Simulation summary

TiPd$_3$Pt$_4$ (114) surface (space group No. 139) / r2SCAN meta-GGA / surface energy per unit area: 1.7 J m-2
ordered Mg$_{0.25}$Zn$_{0.75}$O (space group No. 31) / r2SCAN meta-GGA / V/N: 12 A^3/atom
(SF3)(BF4) (space group R3) / r2SCAN+rVV10 / E$_f$: -2.4 eV atom⁻¹; vs measured: (SF3)(BF4) (phase not stated): formation enthalpy = -2025 kJ/mol (298 K)
CrAlB (space group No. 63), spin-orbit: if heavy / r2SCAN meta-GGA / phonon contribution to the resistivity at room temperature along the best-conducting axis: 17.11 μΩ·cm / ratio of the largest to the smallest principal resistivity: 6.01 / phonon-limited resistivity at 77 K from the Ziman formula (r2SCAN, including any spin-orbit correction): 1.49 μΩ·cm / temperature coefficient of the phonon-limited resistivity at room temperature (r2SCAN, with any spin-orbit correction): 0.481 % per K / electron Drude lifetime τ$_D$ at room temperature from r2SCAN, with spin–orbit correction if any: 45.5 fs / ω$_p$ (r2SCAN + SOC correction, if any): 1.91 eV
Zn$_2$TiSnN$_4$ (space group No. 31) / HSE06 hybrid DFT / calculated E$_g$^dir: 3.22 eV
CsNaSn2Sb2 (space group R3m) / HSE06 hybrid DFT / calculated E$_g$^dir: 0.63 eV
NiP (space group No. 194) / r2SCAN meta-GGA / total magnetic moment per atom: 0.0 Bohr magnetons per atom
Hf$_2$WOs (space group No. 225) / G0W0 from r2SCAN / hot-electron lifetime at 2 eV (G0W0): 13.1 fs / G0W0 electron inelastic scattering length at 2 eV: 6.1 nm / G0W0 electron inelastic scattering length at 5 eV: 1.2 nm / G0W0 quasiparticle lifetime of holes 2 eV below the Fermi level: 4.3 fs / hole IMFP at 2 eV (G0W0): 1.1 nm
TaO(AsO4) (space group P212121) / r2SCAN meta-GGA / rigidity modulus: 45 GPa / E-modulus: 108 GPa
CuTaO$_3$ (space group No. 167) / r2SCAN+U / volumetric mass density: 8.78 g/cm³ / energy relative to competing phases: 47 meV atom⁻¹
Bi$_2$SeS$_2$ (space group No. 62) / r2SCAN meta-GGA / V/N: 27 A^3/atom
MoCrP$_4$ (space group No. 8) / r2SCAN meta-GGA / rigidity modulus: 134 GPa / E-modulus: 322 GPa